{"formula": "BaCdMoWO8", "sg": "I-4", "xc": "r2SCAN", "remark": "doubtful", "hole eff. mass (directional harmonic avg.) [m_0]": 2.165}
{"formula": "BiPd", "sg": "Cmc21", "xc": "SCAN", "calculated energy gap [eV]": 0.00, "expt.": "band gap = 0 eV (orthorhombic, a metal, no gap)"}